formula & symmetry & case & functional & remark & result \\
\hline
tetragonal ThFeC (101) & P4$_2$/mmc, #131 & - & DFT (r2SCAN) & on (101), next to Fe & NH$_3$ dissociation barrier relative to the adsorbed molecule at the r2SCAN level 0.94 eV; E$_{TS}$(NH$_3$ dissociation, r²SCAN) -0.436 eV \\
Ta3SnC & Cmcm & (130) surface & DFT (r2SCAN) & on (130), next to Ta & NH$_3$ dissociation barrier relative to the adsorbed molecule at the r2SCAN level 0.98 eV; E$_{TS}$(NH$_3$ dissociation, r²SCAN) -0.159 eV \\
nickel (Ni) & - & (111) surface plane & DFT (r2SCAN) & on (111) & NH$_3$ dissociation barrier relative to the adsorbed molecule at the r2SCAN level 1.17 eV; kinetic barrier to dissociative adsorption of NH$_3$ gas with the r2SCAN meta-GGA 0.57 eV; r2SCAN energy of NH$_3$ fragments coadsorbed on neighboring sites -0.72 eV; E$_{TS}$(NH$_3$ dissociation, r²SCAN) 0.565 eV \\
PrCoB & P4/nmm & (100) surface & DFT (r2SCAN) & on (100), N next to Pr, H to B and Pr & NH$_3$ dissociation barrier relative to the adsorbed molecule at the r2SCAN level 0.52 eV; E$_{TS}$(NH$_3$ dissociation, r²SCAN) -0.46 eV; r2SCAN energy of NH$_3$ fragments coadsorbed on neighboring sites -2.12 eV \\
hexagonal Hf$_2$NiAsP (0001) & P6$_3$/mmc, #194 & - & DFT (r2SCAN) & on (0001), N next to Hf, H to Hf and Ni & NH$_3$ dissociation barrier relative to the adsorbed molecule at the r2SCAN level 1.03 eV; E$_{TS}$(NH$_3$ dissociation, r²SCAN) -0.523 eV; r2SCAN energy of NH$_3$ fragments coadsorbed on neighboring sites -1.91 eV \\
Zr4In2N & I41/amd & (001) surface & DFT (r2SCAN) & on (001), N next to Zr, H to In and Zr & NH$_3$ dissociation barrier relative to the adsorbed molecule at the r2SCAN level 1.32 eV; kinetic barrier to dissociative adsorption of NH$_3$ gas with the r2SCAN meta-GGA 0.09 eV; E$_{TS}$(NH$_3$ dissociation, r²SCAN) 0.089 eV \\
Sr2LaAu3 & Cmmm & (010) surface & DFT (r2SCAN) & on (010), N next to Sr, H to Au and Sr & NH$_3$ dissociation barrier relative to the adsorbed molecule at the r2SCAN level 0.84 eV; kinetic barrier to dissociative adsorption of NH$_3$ gas with the r2SCAN meta-GGA 0.15 eV; r2SCAN energy of NH$_3$ fragments coadsorbed on neighboring sites -1.18 eV; E$_{TS}$(NH$_3$ dissociation, r²SCAN) 0.151 eV \\